Ba5Ta4O15 (P-3m1)
functional: HSE06
theoretical direct gap E_g,dir: 4.554 eV